formula  symmetry  theory  remark  BaCaTi2O6–BaCaHf2O6 mixing energy (I-42m endmembers as reference) [meV/atom]
tetragonal Ti3HfCa2Ba2O12  P-4, No. 81  r2SCAN  doubtful: it includes the strain energy of another functional's geometry  5.491